[PBE] Ag3Pd/Pd(111) (T = 100 °C, p = 100 Pa): lowest exchange energy with the second layer = 0.13 eV, barrier of O + H = 0.75 eV, barrier of OH + H = 0.75 eV, log10 of the cleaning time in seconds = -1.20
[PBE] Cu3Pd/Cu(111) at +1.5% strain, 400 °C, 100 Pa: lowest exchange energy with the second layer = 0.10 eV, barrier of O + H = 0.85 eV, log10 of the cleaning time in seconds = -3.56
[PBE] Pt3Ag/Ru(0001) at +2% strain, 120 °C: lowest exchange energy with the second layer = 1.17 eV, M-CO stretch of atop CO = 471 cm⁻¹, C-O stretch of atop CO = 2053 cm⁻¹
[PBE] Pt3Sn-covered ruthenium (0001) strained by +1% and held at 160 °C under 10000 Pa: lowest exchange energy with the second layer = 1.05 eV, barrier of O + H = 0.52 eV, barrier of OH + H = 0.36 eV, log10 of the cleaning time in seconds = -3.06